Within rev-vdW-DF2, an ordered monolayer of the carboxylic acid C7H6O2 (R-COOH → RCOO* + ½ H2, R = phenyl) on bare Ta(110) surface (5.21 molecules per square nanometre, with 2 in the computational cell) (remark: not checked against measurements; a carboxylate has bent over, and binds through its carbon too) is found to have a monolayer formation energy per molecule from the uncoated substrate and the vapor (negative values favorable) of -3.15 eV and an area-normalized reaction energy with respect to the uncoated substrate and the vapor (negative values favorable) of -16.4 eV/nm².
An ordered monolayer of the amine C6H7N (R-NH2 → RNH2*, R = phenyl) on bare Cu(100) surface (5.26 molecules per square nanometre, with 2 in the computational cell) was studied in rev-vdW-DF2 (remark: not checked against measurements; not every molecule is bonded to the surface), where its monolayer formation energy per molecule from the uncoated substrate and the vapor (negative values favorable) equals -0.79 eV and its area-normalized reaction energy with respect to the uncoated substrate and the vapor (negative values favorable) equals -4.2 eV/nm².
Within rev-vdW-DF2, an ordered monolayer of the thiol C18H38S (R-SH → RS* + ½ H2, R = octadecyl) on bare Ni(111) surface (3.85 molecules per square nanometre, with 1 in the computational cell) (remark: not checked against measurements) is found to have a monolayer formation energy per molecule from the uncoated substrate and the vapor (negative values favorable) of -3.10 eV, an area-normalized reaction energy with respect to the uncoated substrate and the vapor (negative values favorable) of -11.9 eV/nm² and a substrate workfunction (WF) before SAM deposition of 5.38 eV.
An ordered monolayer of the sulfonic acid C10H5F17O3S (R-SO3H → RSO3* + H*, R = 1H,1H,2H,2H-perfluorodecyl, H* on a surface anion) on bare monoclinic HfO₂(001) substrate (2.53 molecules per square nanometre, with 2 in the computational cell) was studied in BEEF-vdW on rev-vdW-DF2 geometries (remark: not checked against measurements; the surface may rebuild to a lower form; includes a rearrangement of the surface), where its monolayer formation energy per molecule from the uncoated substrate and the vapor (negative values favorable) equals -3.28 eV.
An ordered monolayer of the alcohol C4H10O (R-OH → RO* + H*, R = butyl, H* on a surface anion) on bare GeO₂(110) in the rutile structure (4.2 molecules per square nanometre, with 3 in the computational cell) was studied in r²SCAN+rVV10 on rev-vdW-DF2 geometries (remark: not checked against measurements; sensitive to the slab's thickness; protons moved, so the layer isn't quite the equation's product), where its monolayer formation energy per molecule from the uncoated substrate and the vapor (negative values favorable) equals -1.80 eV.
An ordered monolayer of the carboxylic acid C9H18O2 (R-COOH → RCOO* + H*, R = octyl, H* on a surface anion) on bare SnO₂(110) in the rutile structure (3.11 molecules per square nanometre, with 2 in the computational cell) was studied in r²SCAN+rVV10 on rev-vdW-DF2 geometries (remark: not checked against measurements; sensitive to the slab's thickness), where its monolayer formation energy per molecule from the uncoated substrate and the vapor (negative values favorable) equals -3.20 eV.
An ordered monolayer of the carboxylic acid C13H26O2 (R-COOH → RCOO* + H*, R = dodecyl, H* on a surface anion) on bare tetragonal SrTiO3(001), TiO2-ended (3.3 molecules per square nanometre, with 1 in the computational cell) was studied in BEEF-vdW on rev-vdW-DF2 geometries (remark: not checked against measurements), where its monolayer formation energy per molecule from the uncoated substrate and the vapor (negative values favorable) equals -2.67 eV.
An ordered monolayer of the carboxylic acid C11H5F17O2 (R-COOH → RCOO* + ½ H2, R = 1H,1H,2H,2H-perfluorodecyl) on bare Pt(111) (3 molecules per nm², 1 per cell) was studied in BEEF-vdW on rev-vdW-DF2 geometries (remark: not checked against measurements), where its monolayer formation energy per molecule from the uncoated substrate and the vapor (negative values favorable) equals -0.74 eV and its substrate workfunction (WF) before SAM deposition equals 5.92 eV.
Within r²SCAN+rVV10 on rev-vdW-DF2 geometries, an ordered monolayer of the carboxylic acid C9H18O2 (R-COOH → RCOO* + ½ H2, R = octyl) on clean ZrN(100) surface (3.18 molecules per square nanometre, with 1 in the computational cell) (remark: not checked against measurements) is found to have a monolayer formation energy per molecule from the uncoated substrate and the vapor (negative values favorable) of -3.72 eV and a substrate workfunction (WF) before SAM deposition of 2.28 eV.
Within optB88-vdW on rev-vdW-DF2 geometries, an ordered monolayer of the thiol C4H10S (R-SH → RS* + ½ H2, R = butyl) on bare Al(111) (4.15 molecules per nm², 2 per cell) (remark: not checked against measurements; a thicker slab binds a little more weakly) is found to have a monolayer formation energy per molecule from the uncoated substrate and the vapor (negative values favorable) of -1.63 eV.
Within r²SCAN+rVV10 on rev-vdW-DF2 geometries, an ordered monolayer of the phosphonic acid C12H11O3P (R-PO(OH)2 → RPO3H* + H*, R = biphenyl-4-yl, H* on a surface anion) on bare monoclinic ZrO2(-111) (2.25 molecules per nm², 1 per cell) (remark: not checked against measurements; protons moved, so the layer isn't quite the equation's product) is found to have a monolayer formation energy per molecule from the uncoated substrate and the vapor (negative values favorable) of -4.08 eV.
Within BEEF-vdW on rev-vdW-DF2 geometries, an ordered monolayer of the sulfonic acid C18H38O3S (R-SO3H → RSO3* + ½ H2, R = octadecyl) on clean TiN(100) surface (4.48 molecules per square nanometre, with 2 in the computational cell) (remark: not checked against measurements) is found to have a monolayer formation energy per molecule from the uncoated substrate and the vapor (negative values favorable) of -3.42 eV and a substrate workfunction (WF) before SAM deposition of 3.14 eV.
Within r²SCAN+rVV10 on rev-vdW-DF2 geometries, an ordered monolayer of the phosphonic acid C12H11O3P (R-PO(OH)2 → RPO3H* + ½ H2, R = biphenyl-4-yl) on bare Co(0001) surface (3.17 molecules per square nanometre, with 1 in the computational cell) (remark: not checked against measurements) is found to have a monolayer formation energy per molecule from the uncoated substrate and the vapor (negative values favorable) of -2.54 eV and a substrate workfunction (WF) before SAM deposition of 5.11 eV.
An ordered monolayer of the sulfonic acid C4H10O3S (R-SO3H → RSO3* + ½ H2, R = butyl) on bare RuAl(110) (3.99 molecules per nm², 1 per cell) was studied in BEEF-vdW on rev-vdW-DF2 geometries (remark: not checked against measurements; r2SCAN+rVV10's magnetism here may be an artefact), where its monolayer formation energy per molecule from the uncoated substrate and the vapor (negative values favorable) equals -1.58 eV and its substrate workfunction (WF) before SAM deposition equals 4.91 eV.
An ordered monolayer of the sulfonic acid C8H18O3S (R-SO3H → RSO3* + H*, R = octyl, H* on a surface anion) on bare TiO₂(110) in the rutile structure (5.23 molecules per square nanometre, with 2 in the computational cell) was studied in r²SCAN+rVV10 on rev-vdW-DF2 geometries (remark: not checked against measurements; sensitive to the slab's thickness; not every molecule is bonded to the surface; protons moved, so the layer isn't quite the equation's product), where its monolayer formation energy per molecule from the uncoated substrate and the vapor (negative values favorable) equals -2.26 eV.
An ordered monolayer of the alkyne C8H6 (R-C≡CH → RCC* + ½ H2, R = phenyl) on bare Ir(111) surface (3.93 molecules per square nanometre, with 2 in the computational cell) was studied in optB88-vdW on rev-vdW-DF2 geometries (remark: not checked against measurements; a thicker slab probably binds a little more strongly), where its monolayer formation energy per molecule from the uncoated substrate and the vapor (negative values favorable) equals -2.01 eV.